an O vacancy with added N near the interface of amorphous Al2O3 on amorphous SiO2, 1.2 Å into the amorphous Al2O3 from interface 1 by TASK (remark: one site in one model; shallow levels aren't counted; includes a wider rearrangement of the stack) -> stable charge state at the a-Al₂O₃ VBM 2 e, charge state of lowest formation energy at the conduction band minimum of amorphous Al₂O₃ -1 e